Computed values

NaGeCO7P [P21/m, No. 11] | r²SCAN | hole effective mass at 8° from the normal to the ab plane 22 mₑ | hole mass along the b-axis 24 mₑ
BaZnB2O5 [C2] | r²SCAN | m_h* at 3° from [10−1] 2.3 mₑ | hole mass along the b-axis 2.7 mₑ | m_h* at 20° from [101] 23 mₑ
TaBa2Li3N4 [C2/c, No. 15] | r²SCAN | m_h* at 3° from [101] 1.3 mₑ | m_h* at 2° from [10−1] 5.0 mₑ | hole mass along the b-axis 5.8 mₑ
KZnBP2O8 [C2/c] | r²SCAN | effective mass of holes in the c direction 4.8 mₑ | hole mass along the b-axis 7.1 mₑ